Calculated properties

| Compound | Space group | System | Method | Remark | Result |
|---|---|---|---|---|---|
| non-crystalline Ga-Zn oxide of metal composition Ga:Zn = 5:1 | - | Ga atom (neighbours O at 1.87, 1.87, 1.88 and 1.91 Å; nearest metal Ga at 3.06 Å; 4.56 Å from the defect) at an O vacancy holding one H (charge 0; as H on metal; the missing O was bonded to 2 Ga and 1 Zn; nearest metals Ga at 1.8 Å, Zn at 2.0 Å, Ga at 2.2 Å, Ga at 2.6 Å and Ga at 2.8 Å) | LAK on r²SCAN geometries | a learned potential made the glass; it may ionize in a larger cell; this form is never the stable one in HSE06 | l = 0 component of the spin population in the atom's PAW augmentation sphere 0.011 electrons; p-projected spin density integrated over the atomic PAW sphere 0.006 electrons; atomic d spin population ρd within the PAW radius 0.002 electrons |
| gaseous NbPhF4 | - | name: tetrafluoro(phenyl)niobium | ωB97M-V//ωB97X-D3(BJ) | not checked against measurements | vertical ionization potential 9.67 eV; IE_ad 9.23 eV; vertical electron affinity EA_v 1.36 eV; adiabatic electron affinity 1.96 eV; first VDE of the corresponding monoanion 2.46 eV |
| RuAl | Pm-3m | Zr migration by the vacancy mechanism, starting from Zr on Ru's site and a vacancy of Ru, whose lowest pair has Zr moved to Al's site | optB86b-vdW on r²SCAN geometries | not checked against measurements; the host rearranges differently round the pair and the lone vacancy | solute–vacancy binding enthalpy at 0 K (positive when the pair is bound) 0.35 eV |
| amorphous In-Ga oxide (In:Ga = 1:2) | - | O atom (neighbours Ga at 1.82 Å (which has 4 O), In at 2.12 Å (6 O), In at 2.15 Å (6 O)), defect-free, quenched sample 6, 1 eV broadening, energy scale calibrated to ZnO's measured peak | LAK with a full core hole on r²SCAN geometries | not checked against measurements; a learned potential made the glass | σ_peak (O K-edge absorption, 1st of 4 peaks) 1.05 Mb; O K-edge absorption cross section at the 2nd of 4 peaks 0.90 Mb; O K-edge XAS peak height (absolute cross section, 3rd of 4 peaks) 0.63 Mb; σ_peak (O K-edge, peak 4 of 4) 0.46 Mb |
| Si–Si oxidation by ClO⁻(aq) in silicon modeled as the SiF3-SiH3 cluster | - | stepwise oxidative pathway, 1 M etchant, 3 added explicit waters | r²SCAN-D4/SMD//B3LYP-D4 | this method missed its lab check; the change with temperature is unreliable; another saddle is lower in this method; only the oxidant's O transfer was searched, and its Cl transfer may be much faster | log10 of the Eyring rate constant per bond (s⁻¹) at 80 °C and 1 M etchant 5.8 |
| reaction Rh(CH2CHCHCH2)(Cp)* → Rh(cyclo[CCHCHCHCH])(CH2CHCHCH2)* + H* on Rh(100) | - | - | harmonic transition-state theory on rev-vdW-DF2 | this method missed its lab check on barriers; an adsorbate's ring lies on the surface, and has nearly left its metal; it probably has a faster way to split | decadic logarithm of the forward rate coefficient in s⁻¹ at 200 °C 8.6; decadic logarithm of the forward rate coefficient in s⁻¹ at 300 °C 9.3; decadic logarithm of the forward rate coefficient in s⁻¹ at 400 °C 9.9; log10 of the reverse rate coefficient in s⁻¹ per surface site at 300 °C, for unit coverages of the reacting species 2.5 |
| P diffusion along the Σ5 (001) twist grain boundary in fcc Ir | - | - | RPBE | the same calculation in r2SCAN missed its lab check | activation energy for migration of the P–vacancy pair on Ir sites along [310] 1.45 eV; activation energy for migration of the P–vacancy pair on Ir sites along [-130] 1.26 eV; phosphorus interstitial or interstitialcy migration barrier in the [310] direction 1.53 eV; phosphorus interstitial or interstitialcy migration barrier in the [-130] direction 1.52 eV |
| europium-doped ZrO2 in the polar Pca2_1 phase, Eu on 6.25% of cation sites with compensating V_O on 1.56% of O sites | - | stress-free, one Zr30Eu2O63 SQS, homogeneous ferroelectric reversal, oxygen shifting across the cation planes via the Pbcm phase | r²SCAN+rVV10 | - | anion switching displacement relative to the cations (mean) 0.739 Å; average effective charge carried by an anion during switching -2.00 e |
| low-cristobalite SiO2(101) with 4.9 single silanol groups per square nanometre | - | reaction O-SiH(NMe2)2* + O3 → O-SiH(NMe2)(NMeCH2-OOOH)* (oxidant's insertion; following O-H* + SiH(NMe2)3 → O-SiH(NMe2)2* + HNMe2; the grafted Si is bonded to one O of the surface), 1.63 nm² supercell | RPBE//r²SCAN+rVV10 | not checked against measurements; a higher saddle may lie on the way; one determinant describes ozone poorly; the saddle covers only a later part of the step; the saddle covers only part of the step; the saddle may be that of another motion | barrier for the reverse reaction 0.81 eV |
| ZrSi2 | Cmcm | free-standing 3.96 nm thick (010) film, 26 atomic layers, both faces Si-terminated and cut 2.14 Å above the next Zr layer, 300 K, current along [001] | PBEsol + non-self-consistent spin-orbit coupling on rescaled r²SCAN geometries | not checked against measurements | G_ball/W (ΔEF = -0.2 eV) 19.3 G₀/nm; G_ball/W (ΔEF = -0.1 eV) 19.7 G₀/nm; G_ball/W (ΔEF = +0.1 eV) 19.3 G₀/nm; G_ball/W (ΔEF = +0.2 eV) 19.2 G₀/nm |
| the gas-phase protolysis SiH2ClCH3 + H2 → SiH3Cl + CH4 | - | - | transition-state theory with Eckart tunneling on ωB97M-V//ωB97X-D3(BJ) | this method missed its lab check on rates | log₁₀ of the rate coefficient in cm³ molecule⁻¹ s⁻¹ at 100 °C in the high-pressure limit -51.0; log₁₀ of the rate coefficient in cm³ molecule⁻¹ s⁻¹ at 200 °C in the high-pressure limit -42.9; log₁₀ of the rate coefficient in cm³ molecule⁻¹ s⁻¹ at 300 °C in the high-pressure limit -37.6; log₁₀ of the rate coefficient in cm³ molecule⁻¹ s⁻¹ at 400 °C in the high-pressure limit -33.8 |
| non-crystalline In-Ga oxide of metal composition In:Ga = 1:5 | - | O atom (bonded to 3 Ga; 3.08 Å from the defect) at an O vacancy holding two H (charge 0; as two H on metals; the missing O was bonded to 3 Ga; nearest metals Ga at 1.9 Å, Ga at 1.9 Å, Ga at 2.1 Å, Ga at 3.1 Å and Ga at 3.6 Å) | HSE06 on r²SCAN geometries | such values missed their lab check; a learned potential made the glass | ¹⁷O QCC (C_Q) 3.13 MHz |
| clean β-Ga2O3(010) | - | ordered monolayer of the thiol C18H38S (R-SH → RS* + H*, R = octadecyl, H* on a surface anion) | optB88-vdW on rev-vdW-DF2 geometries | not checked against measurements; the uncoated surface has a lower, rebuilt form; a small difference, which magnifies errors | ΔE_rxn per additional molecule for a coverage change from 2.91 to 4.37 nm⁻² (exothermic if negative) -3.3 eV |
| aminated monoclinic HfO2(001) (bridging NH2: 3.8 nm⁻², bridging OH: 3.8 nm⁻²) | - | surface N atom (bonded to 2 H and Hf, and to Cl of the adsorbate; 0.5 Å above the adsorbate-free surface's top heavy atom) beside intact adsorbed Cl2, surface concentration Γ = 0.95 nm⁻² | r²SCAN+rVV10 | the surface is metastable, as it has a lower form; at best metastable, as a reacted form is lower; a bond of the surface opens | bond length d(N-H) 1.01 Å; bond length d(N-Hf) 2.26 Å; d(N–Cl_ads) 2.09 Å |
| GaAs | - | Vac_As–H_i pair, μ_tot(q = +1) = 1 μB, μ_tot(q = 0) = 0 μB | DD-r²SCAN | one charge is never the lowest (negative U); one vibration describes it poorly; from an extrapolated curve; such barriers missed their lab check, and real ones can be far lower | Eb (Marcus), electron capture, q = +1 0.03 eV; classical activation energy for hole capture at charge 0, from the CC diagram 0.08 eV; ΔEb for h⁺ capture (Marcus), initial charge state 0 0.05 eV |
| adsorbate-free NiAl(110) | - | ordered monolayer of the alcohol C12H26O (R-OH → RO* + ½ H2, R = dodecyl), 1-molecule cell, 4.33 molecules/nm² | BEEF-vdW on rev-vdW-DF2 geometries | this kind of calculation missed its lab check; such changes were mostly too negative | ΔΦ -1.83 eV |
| O vacancy near the interface of HfO2/SiO2 on Si(001) (model 2) | - | 2.8 Å deep in a-SiO2 beyond interface no. 3 (second interface of SiO2 with HfO2), site bound to 2 Si | HSE06 hybrid DFT | one site in one model; the carrier is trapped on other atoms nearby; its rebonding leaves an atom further out short of a bond; the defect moves or rebonds away from this site | net spin magnetic moment in charge state +1 1 μB; R_min(Si-Si) across the vacancy (charge +1) 4.47 Å; maximum Hirshfeld spin moment on a single atom (Si), charge state +1 0.53 μB |
| aqueous HF with H3O⁺ cleaving the Si-O bond of Si(C(CH3)3)(OH)2-OSiH3 (low-k film or silane monolayer, cluster model) | - | associative mechanism, not the lowest pathway located, 3 additional explicit waters, preformed etchant complex at 1 mol/L | ωB97M-V/C-PCM//B3LYP-D4 | this method missed its lab check | activation free energy at 25 °C (largest rise from the reactants or any earlier minimum) 74.6 kJ mol⁻¹ |
| W_3 on clean Ge(100)-p(2×2) with buckled dimers | - | lowest energy found, reactions with the surface allowed | r²SCAN+rVV10 | this method missed its lab check; may include a change of the surface itself; an atom lies within the surface; it reacts with the surface, and a lower structure may well be missing | Eb/n relative to isolated adatoms (positive = attractive) 0.16 eV |
| freestanding (001)-oriented ZrO2 thin film 6 cation layers thick, cut from the ferroelectric orthorhombic Pca2_1 phase | - | polar axis [001], (1×2) slab, 2 OH⁻/H⁺ adsorbed on the positive/negative faces and 1 Zr-site Ce per 53 Å² cell, dopants in the first cation layer of the positively polarized face | r²SCAN on r²SCAN+rVV10 geometries | the same calculation in r2SCAN+rVV10 missed its lab check | Ce segregation energy from the middle of the slab, negative values favourable -0.586 eV per Ce |
| corundum (Al2O3) | - | Fe_i, M_tot = 2 μ_B at q = +2, M_tot = 3 μ_B at q = +1, metastable state at q = +2 | HISS | a lower electronic state was found | mass-weighted displacement ΔQ between charge states +2 and +1 1.31 amu^½ Å; maximum atomic displacement between charge states +2 and +1 0.14 Å |
| 3C-SiC | F-43m | Mn on Si's site, 3C polytype, charge +1, spin 1, about Td symmetry, nucleus: Mn with 4 C at 1.92 Å, part of the defect and with the most spin | r²SCAN on HSE06 geometries | transition-metal guests' couplings missed their lab check; may be spin-contaminated; the orbital term is left out, and may be large | isotropic ⁵⁵Mn HFC a_iso -27.5 MHz; dipolar part T of the ⁵⁵Mn hyperfine interaction (A∥ = a_iso + 2T) 0.00 MHz |
| cluster of 4 Nb atoms on the bare TaC(100) surface | - | most stable 3D or vertical isomer | r²SCAN+rVV10 | the program warned about an electronic state | closest Nb···Nb contact within the cluster 2.59 Å; min. distance to a surface carbon atom 2.07 Å; overall charge state of the cluster from Bader charge analysis 1.10 e; net spin magnetisation of the cluster by Hirshfeld partitioning 2.4 μB; cluster adhesion energy referenced to the unrelaxed gas-phase cluster in its supported shape (positive means bound) 9.11 eV |
| reaction SiH2I2* → SiH2I* + I* on Ni-terminated δ-Ni2Si(100) (axes b < a < c) precovered with 5.7 I per nm² | - | supercell area of 1.05 nm² | optB88-vdW//rev-vdW-DF2 | the same calculation in rev-vdW-DF2 missed its lab check on clean surfaces' barriers; an adsorbed state may be short-lived; a lower path, on which other bonds change too, may exist | activation barrier relative to the adsorbed reactant 1.04 eV; activation energy of the reverse reaction from the separately adsorbed products 1.02 eV |
| InN | - | Hf_In, +1 charge state, 1 × 10²⁰ defects per cm³, excluding scattering by free carriers, isotropic average | r²SCAN + T-matrix and Boltzmann transport | this method missed its lab check on dopants that give free carriers | lattice thermal conductivity at 300 K with defect scattering from the mass difference only 83.7 W/mK |
| bare GaN(10-10) | - | surface Ga atom (bonded to 3 N, and to O of the adsorbate; 0.1 Å above the adsorbate-free surface's top heavy atom) beside reacted H2O (split into OH (on Ga) and H (on N)), coverage 1.01 per nm² | r²SCAN+rVV10 | other products may be lower | bond length d(Ga-N) 1.95 Å; d(Ga–O_ads) 1.80 Å |
| the aqueous oxidation of the Si-Ge bond of SiH2(GeH3)-GeH3 (a cluster model of SiGe) by HO2⁻ | - | 6 further explicit waters, etchant at 1 mol/L, multistep oxidation | r²SCAN-D4/SMD//B3LYP-D4 | this method missed its lab check | Gibbs free energy of the reactant complex relative to the separated reactants at 25 °C 23.0 kJ mol⁻¹; G(TS1) − G(separated reactants) for Si–O formation at 25 °C 41.0 kJ mol⁻¹; G(adduct intermediate) − G(separated reactants) at 25 °C 23.0 kJ mol⁻¹; G(TS2) − G(separated reactants) at 25 °C (TS2: Ge–O formation, Si–Ge and O–O cleavage, H transfer) 24.4 kJ mol⁻¹; product-complex free energy at 25 °C, referenced to the free reactants -406.2 kJ mol⁻¹ |
| Y-doped ferroelectric HfO2 (Pca21, 12.5% cation substitution, 3.12% of O sites vacant for charge compensation) with dopants filling adjacent (001) cation planes one after another | - | unstrained Hf28Y4O62 supercell | r²SCAN+rVV10 | a more distorted form of the stress-free polar phase is lower | mean polar displacement of the anions from their fluorite sites 0.245 Å |
| amorphous SiC:H dielectric whose H atomic fraction is 42% (represented by Si40C44H60) | - | reaction Si-C + CH3OH → Si-OCH3 + H-C of one molecule with one Si-C bond, single reactive Si–C bond (1.91 Å, chosen for low TS energy), attacked Si coordinated to 1 H and 3 C, leaving C coordinated to 1 H and 3 Si, making 101°, 103° and 131° with the bond | PBE0-D3(BJ) on r²SCAN+rVV10 geometries | the glass is a bond-switching model | calculated E_LUMO − E_HOMO at Γ for the starting cell without the molecule 4.47 eV; calculated reactant-state energy gap of the cell at the Gamma point (molecule alongside) 4.43 eV; calculated gamma-point energy gap of the simulation cell at the TS geometry 4.38 eV; calculated cell bandgap at the Γ point after the reaction 4.46 eV |
| Fe substituting for Ti with an associated O vacancy at the (110) 180° domain wall in the tetragonal phase of PbTiO3 | - | a, b matched to SrTiO3, Q = +1 e, positions (0.5, 0.5, 0.5) and (0.5, 0.5, 0) relative to the paraelectric parent cell, defect density 1 per 91 Å² of wall | HSE06 on r²SCAN+rVV10 geometries | not checked against measurements; the wall slides freely from some places; uncorrected for its images' field, which can attract the wall; may not be converged with the cell's length | largest overall uphill energy for the domain wall to get past the defect, easier of the two directions 0.634 eV; overall energy barrier for the domain wall to pass the defect, harder direction 0.991 eV |
| amorphous oxide with a metal composition of In:Ga:Zn = 2:1:3 | - | In atom (with a share of the trapped electrons; neighbours O at 2.08, 2.21, 2.22 and 2.32 Å; nearest metal Zn at 2.71 Å; 2.45 Å from the defect) at an O vacancy holding one H (charge -1; as H on metal; the missing O was bonded to 2 In and 1 Ga; nearest metals Ga at 2.0 Å, In at 2.4 Å, In at 2.4 Å, Zn at 3.1 Å and Ga at 3.1 Å) | LAK on r²SCAN geometries | such values missed their lab check, which had only other elements; a learned potential made the glass; it may ionize in a larger cell; metals trap two of the electrons, and in HSE06 such forms are almost never as stable as charge +1; includes a lasting rearrangement of the glass | quadrupole coupling constant C_Q of ¹¹⁵In -167 MHz; quadrupolar asymmetry 0.64 |
| hexagonal Pd2Si | #189 | cobalt diffusion via vacancies, replacing palladium, with a palladium-site vacancy as its partner | RPBE on r²SCAN geometries | not checked against measurements | solute–vacancy binding enthalpy at 0 K (positive when the pair is bound) 0.09 eV |